Simulation summary

Calculations on Rh3Si2 (P-3m1, No. 164) with r²SCAN yield an a-axis length of 3.967 Å, a cell length c of 5.056 Å, a density of 8.792 g/cm³, a mean nearest-neighbour (NN) spacing of 2.404 Å, a shortest center-to-vertex distance in the Si coordination polyhedron of 2.379 Å and a longest Si bond length in the first coordination shell of 2.655 Å.

Calculations on K2Sr3La2O7 (Immm, No. 71) (-1.2% strain applied along the [100] axis) with GGA-PBEsol yield an a-axis length of 3.713 Å, a lattice parameter b of 4.987 Å, a cell length c of 27.22 Å, a density of 4.815 g/cm³, a mean nearest-neighbour (NN) spacing of 2.402 Å and a shortest center-to-vertex distance in the O coordination polyhedron of 2.280 Å.

With GGA-PBEsol, we obtain for CaPbTi2O6 (P4mm) (+2.4% uniaxial strain along [110]) an a-axis length of 3.893 Å, a cell length c of 7.971 Å, a density of 6.036 g/cm³, a mean nearest-neighbour (NN) spacing of 2.006 Å, a shortest center-to-vertex distance in the Pb coordination polyhedron of 2.571 Å and a longest Pb bond length in the first coordination shell of 2.809 Å.

With rev-vdW-DF2, we obtain for Pb7GeO8 (Cm, No. 8) an a-axis length of 5.095 Å, a lattice parameter b of 4.932 Å, a cell length c of 23.65 Å, a density of 9.228 g/cm³, a mean nearest-neighbour (NN) spacing of 2.189 Å and a β angle of the conventional unit cell of 90.55 deg.

With r2SCAN+rVV10, we obtain for Ge4Se3Te (Pm, No. 6) an a-axis length of 4.581 Å, a lattice parameter b of 3.892 Å, a cell length c of 11.20 Å, a density of 5.450 g/cm³, a mean nearest-neighbour (NN) spacing of 2.571 Å and a β angle of the conventional unit cell of 90.14 deg.

Calculations on Ge3Cl8 (P2_1/c, No. 14) (+1.6% strain applied along the [010] axis) with rev-vdW-DF2 yield an a-axis length of 6.892 Å, a lattice parameter b of 6.381 Å, a cell length c of 13.16 Å, a density of 3.083 g/cm³, a mean nearest-neighbour (NN) spacing of 2.373 Å and a shortest center-to-vertex distance in the Ge coordination polyhedron of 2.284 Å.

Calculations on B2NP (R3m, No. 160) with GGA-PBEsol yield an a-axis length of 2.893 Å, a cell length c of 14.42 Å, a density of 3.176 g/cm³ and a mean nearest-neighbour (NN) spacing of 1.683 Å.

With GGA-PBEsol, we obtain for Ca2Pb3Sn3 (P-4m2, No. 115) (-0.75% (001) biaxial strain) an a-axis length of 4.757 Å, a cell length c of 9.611 Å, a density of 8.077 g/cm³, a mean nearest-neighbour (NN) spacing of 3.360 Å, a shortest center-to-vertex distance in the Sn coordination polyhedron of 3.358 Å and a longest Sn bond length in the first coordination shell of 3.404 Å.

Calculations on CaLaTi2O6 (Fm-3m) (at 6 GPa) with GGA-PBE yield an a-axis length of 7.769 Å, a density of 5.250 g/cm³, a mean nearest-neighbour (NN) spacing of 2.103 Å, a shortest center-to-vertex distance in the O coordination polyhedron of 1.942 Å, a longest O bond length in the first coordination shell of 1.942 Å and a dilatation ΔV/V of -3.060 %.

Calculations on ZrTaNb2N4 (P3m1, No. 156) (-1.2% (0001) biaxial strain) with r²SCAN yield an a-axis length of 2.973 Å, a cell length c of 11.24 Å, a density of 9.924 g/cm³, a mean nearest-neighbour (NN) spacing of 2.199 Å, a shortest center-to-vertex distance in the N coordination polyhedron of 2.172 Å and a longest N bond length in the first coordination shell of 2.271 Å.

Calculations on InGa4Al3Sb8 (R3m, No. 160) with GGA-PBEsol yield an a-axis length of 4.376 Å, a cell length c of 85.64 Å, a density of 5.081 g/cm³, a mean nearest-neighbour (NN) spacing of 2.664 Å, a shortest center-to-vertex distance in the Al coordination polyhedron of 2.669 Å and a longest Al bond length in the first coordination shell of 2.676 Å.

Calculations on HfZrSi2O8 (I-4m2) with GGA-PBEsol yield an a-axis length of 6.584 Å, a cell length c of 5.962 Å, a density of 5.832 g/cm³ and a mean nearest-neighbour (NN) spacing of 1.709 Å.